- GaAl3N3As in No. 8: TM DOS near EF (about ±0.2 eV) 0.090 states/eV per atom
- Cu7Al in No. 187: LDA (remark: doubtful) DOS near EF (about ±0.2 eV) 0.231 states/eV per atom